First-principles data

## orthorhombic HfTiSi (hafnium titanium silicide) [Pnma], neutral Ti self-interstitial, relative to the pure elements, supercell of 24 atoms
TM results
remark: doubtful: it includes the strain energy of another functional's geometry
formation energy E_f: 4.5 eV

## InBiO2 [R-3m], (11-20) surface, 8.4 Å film
HISS results
remark: doubtful: it includes the strain energy of another functional's geometry
surface energy: 0.9 J m⁻²

## cubic intermetallic MgZrIrCo [F-43m]
LDA results
DOS within ~0.4 eV of EF: 0.465 states/eV per atom

## Nb6Mo5Pt [Immm], (001) surface, 13.5 Å film
HSE12 results
computed energy gap: 0.0 eV

## Li3PS4 [Pmn21], I substituting for S (site 2 of 3), 1 in 16
LDA results
remark: doubtful: it includes the strain energy of another functional's geometry
substitution energy: 1.1 eV

## CoGe2 [C2/m], (100) surface, 7.2 Å film
LDA results
DOS within ~0.2 eV of EF: 0.562 states/eV per atom

## tetragonal intermetallic Ni3Cu [P4/mmm]
GGA-PBEsol results
average volume per atom: 11 Å^3/atom

## hexagonal Nb2Ni3Si (niobium nickel silicide) [P63/mmc], neutral Nb-on-Ni antisite defect, relative to the pure elements, supercell of 36 atoms
r2SCAN+rVV10 results
remark: doubtful: it includes the strain energy of another functional's geometry
formation energy E_f: 0.7 eV

## monoclinic Ga3PAs2 [C2], (100) face, t_film = 5.9 Å
vdW-DF-cx results
ionization potential (IP): 5.0 eV

## Fe2GaSi [P4/mmm], In substituting for Si, 1 in 8
HISS results
remark: doubtful
total spin moment per cell: 33.28 μ_B

## monoclinic Y2Fe3RuAs2P2 [C2]
r²SCAN results
DOS within ~0.4 eV of EF: 0.443 states/eV per atom
ΔE_mix vs. I4mm YRu2AsP and I4mm YFe2AsP: 16.88 meV atom⁻¹

## monoclinic ZrNbTe4 (zirconium niobium telluride) [C2/m], neutral Nb-site vacancy, supercell size: 36 atoms
rVV10 results
DOS within ~0.4 eV of EF: 0.576 states/eV per atom

## orthorhombic intermetallic CrIr2Rh [Ama2], Pd on the Rh site, sublattice concentration 1/8
r²SCAN results
DOS within ~0.4 eV of EF: 0.919 states/eV per atom
spin polarization near the Fermi level: 31.92 %
total spin moment per cell: 10.47 μ_B
maximum atom-resolved spin moment: 2.480 μ_B

## cubic intermetallic NbMnIrAl [F-43m], (110) face, t_film = 10.7 Å
HISS results
remark: doubtful
computed energy gap: 0.5 eV

## trigonal Ca2CdI6 (calcium cadmium iodide) [P-31m], two-dimensional (2D) nanosheet, 2L
r2SCAN+D3(BJ) results
effective mass of electrons: 0.65 m_0

## monoclinic Sc2Ga2GeO8 [C2/m], neutral Sc-on-Ga antisite defect, relative to the pure elements, supercell of 26 atoms
GGA-PBEsol results
formation energy E_f: -4.0 eV

## rhombohedral Ba3NiO4 (barium nickel oxide) [R-3c]
BLYP results
maximum atom-resolved spin moment: 1.253 μ_B

## tetragonal SnSe (tin selenide) [I4/mmm], (110) face, t_film = 6.0 Å
r²SCAN results
average distance from each atom to its closest neighbor: 2.722 angstrom
extent of the slab's atomic coordinates along the surface normal: 2.777 angstrom
shortest interatomic distance: 2.722 angstrom

## HfFeRhAl [F-43m], (110) surface, 4.3 Å film
r²SCAN results
magnetic moment: 0.4 Bohr magnetons per atom

## hexagonal Hf2S (hafnium sulfide) [P63/mmc], (11-20) face, t_film = 6.7 Å
r²SCAN results
average distance from each atom to its closest neighbor: 2.573 angstrom
extent of the slab's atomic coordinates along the surface normal: 5.396 angstrom
shortest interatomic distance: 2.543 angstrom

## monoclinic Ta3WSe8 (tantalum tungsten selenide) [Cm], neutral Se-site vacancy (site 4 of 8), relative to the pure elements, supercell of 36 atoms
HSE06+D3(BJ) results
remark: doubtful: it includes the strain energy of another functional's geometry
formation energy E_f: 2.9 eV

## La2SbTe3 [P4/nmm], (100) surface, 4.4 Å film
HSE06 results
E_vac − EF: 5.4 eV

## tetragonal intermetallic Mg2Sc2RhAg3 [I4/mmm]
PET-MAD-S 1.6 (machine-learned potential) results
Hill-averaged shear modulus GH: 32.61 GPa
Young's modulus E in the Hill approximation: 86.43 GPa
frequency of the highest optical mode at Γ in the computed cell: 293.1 cm-1
ΔE_mix vs. P4/mmm Sc4RhAg3 and P4/mmm Mg4RhAg3: -16.85 meV atom⁻¹
Poisson's ratio (Voigt–Reuss–Hill average): 0.325
isotropic aggregate VP: 4.405 km/s

## orthorhombic intermetallic VW5Mo6 [Immm]
r²SCAN results
length of lattice vector a: 4.448 angstrom
lattice parameter b: 6.293 angstrom
cell parameter along the c axis: 13.33 angstrom